Calculated properties

crystal  space group  theory  remark  formation energy [eV per atom]
Ge2SbGaTe5  P3m1  r2SCAN  doubtful: it includes the strain energy of another functional's geometry  -0.07